Simulation summary

[r2SCAN] Y2C on Si(111): energy per unit interface area = -0.70 J/m2
[r2SCAN] PtAl2 on ZnSe(001): energy per unit interface area = 0.89 J/m2
[r2SCAN] Sc on AlGaN2(000-1): energy per unit interface area = -3.72 J/m2
[r2SCAN] ZrNi3 on SiGe(100): energy per unit interface area = 0.33 J/m2
[r2SCAN] Mg2La on InP(100): energy per unit interface area = -1.61 J/m2
[r2SCAN] TiS on Si(100): energy per unit interface area = 1.25 J/m2
[r2SCAN] Rh3Se8 on GaN(0001): energy per unit interface area = 1.63 J/m2
[r2SCAN] TaGe2 on Ga2AsP(110): energy per unit interface area = 1.06 J/m2
[r2SCAN] NiSi on BAs(001): energy per unit interface area = 1.33 J/m2
[r2SCAN] Ti on InP(001): energy per unit interface area = -1.72 J/m2
[r2SCAN] Ta2Se on 3C-SiC(110): energy per unit interface area = 1.65 J/m2
[r2SCAN] V2Ga5 on Ga2AsP(001): energy per unit interface area = 1.09 J/m2